{"compound": "As dangling bond (backed by one Al, one Ga and one In) with O in place of the As near the interface of Al2O3 on As-terminated In0.5Ga0.5As(001)", "system": "0.8 Å from interface 2 on the In0.5Ga0.5As side, bottom As-terminated In0.5Ga0.5As(001) surface in contact with Al2O3", "method": "HSE06 hybrid DFT", "remark": "one site in one model; this method missed its lab check", "transition level above valence band of In0.5Ga0.5As (0/-2) [eV]": 0.31}